| formula | symmetry | system | method | remark | result | measured |
|---|---|---|---|---|---|---|
| B2 FeCo | - | - | PBEsol | - | density of states within about 0.2 eV of the Fermi level 0.792 states/eV per atom; mean Fermi velocity 3.340 10⁵ m/s; spin polarisation near the Fermi level -63.47 %; largest spin moment on one atom 2.725 μB | ordered moment 3.05 μB (ordered CsCl type, for Fe, approximate) |
| tantalum cobalt germanide (Ta3Co4Ge4) | Immm, No. 71 | same cell size and shape as Zr3Co4Ge4 | PBEsol | - | density of states within about 0.4 eV of the Fermi level 0.665 states/eV per atom | - |
| Co2AuCuSn4 intermetallic | P-3m1, No. 164 | - | PBEsol | - | elastic constant C33 209.4 GPa; elastic constant C44 66.34 GPa; Poisson's ratio (Hill average) 0.321; longitudinal speed of sound in a polycrystal 4.312 km/s; transverse speed of sound in a polycrystal 2.214 km/s; elastic Debye temperature 281.2 K | - |
| NiIrPt4Al8 intermetallic | P2/m, No. 10 | - | optPBE-vdW | - | formation energy -0.94 eV per atom | - |
| scheelite-type barium tungstate | - | [001], [110] shear strain component = +6.75% | mBEEF | - | calculated smallest direct gap 5.141 eV | - |
| C10H24N2NiO6 | C2 | at 1 GPa | optB86b-vdW+U | - | magnetic moment 0.05 μB per atom | - |
| C10H6Br2AuI4N2 | P-1, No. 2 | - | HSE06+D3(BJ) | doubtful: the average over energy may be far from the value at the Fermi level itself, and can even change the other way | density of states within about 0.4 eV of the Fermi level 0.112 states/eV per atom | - |
| Pb2Ge3O8 | C2/m, No. 12 | - | SevenNet-l3i5 (machine-learned potential) | - | shear modulus (Hill average) 27.36 GPa; Young's modulus (Hill average) 70.01 GPa; Poisson's ratio (Hill average) 0.279; longitudinal speed of sound in a polycrystal 3.630 km/s; transverse speed of sound in a polycrystal 2.008 km/s; elastic Debye temperature 274.4 K | - |